When Lu2Ge2Se5 in P-3m1 is calculated with r2SCAN+D4, the density is 6.54 g/cm3 and the E_compound − E_competing phases is 109 meV/atom. We ran r2SCAN+rVV10 on wurtzite-stannite Cu2CdSiS4 and found that its density is 4.35 g/cm3, its E_compound − E_competing phases is -16 meV/atom and its cohesive energy of the solid is 3.98 eV atom⁻¹. Experiment gives it a density of 4.2621 g/cm³ (low-temperature, orthorhombic, X-ray density). We ran DFT (r2SCAN) on LaUSe2 in R-3m and found that its density is 8.16 g/cm3, its cohesive energy of the solid is 5.45 eV atom⁻¹ and its D(E_F) is 0.68 per eV per atom. We ran DFT (r2SCAN) on HgMo7Si14N28 in P-6 and found that its density is 3.95 g/cm3. We ran DFT (r2SCAN) on Ba4CrGeS8 in Pmc21 and found that its density is 4.07 g/cm3, its E_compound − E_competing phases is 24 meV/atom and its cohesive energy of the solid is 4.53 eV atom⁻¹. We ran DFT (r2SCAN) on Sc7TiP8 in Fm-3m and found that its density is 3.46 g/cm3, its E_compound − E_competing phases is 15 meV/atom, its cohesive energy of the solid is 5.38 eV atom⁻¹ and its D(E_F) is 0.17 per eV per atom. We ran DFT (r2SCAN) on Yb6Nb13C18 in R-3 and found that its density is 9.00 g/cm3, its E_compound − E_competing phases is -2 meV/atom, its cohesive energy of the solid is 6.86 eV atom⁻¹ and its D(E_F) is 0.37 per eV per atom. We ran DFT (r2SCAN) on Zr3W2C4 in P-3m1 and found that its density is 9.96 g/cm3, its E_compound − E_competing phases is 75 meV/atom, its cohesive energy of the solid is 7.68 eV atom⁻¹ and its D(E_F) is 0.30 per eV per atom. When CdZn2Sn3O9 in P3c1 is calculated with DFT (r2SCAN), the density is 7.06 g/cm3, the E_compound − E_competing phases is 42 meV/atom and the cohesive energy of the solid is 4.31 eV atom⁻¹. When Zn15Hf16OsO48 in R3 is calculated with DFT (r2SCAN), the density is 8.61 g/cm3, the E_compound − E_competing phases is 98 meV/atom and the cohesive energy of the solid is 6.17 eV atom⁻¹. When TiTa2N3 in P-62m is calculated with DFT (PBEsol), the density is 12.17 g/cm3, the E_compound − E_competing phases is 132 meV/atom and the D(E_F) is 0.51 per eV per atom. When BaNb2WO6 in Amm2 (no spin) is calculated with DFT (r2SCAN), the density is 6.88 g/cm3 and the cohesive energy of the solid is 6.71 eV atom⁻¹.